DFT results

1. monoclinic NaSnO(PO₄) in C2/c, element: Sn: DFT (r2SCAN) site-to-site spread in ¹¹⁹Sn isomer shift (δ_max − δ_min) 0.00 mm/s, ¹¹⁹Sn quadrupole splitting 2.20 mm/s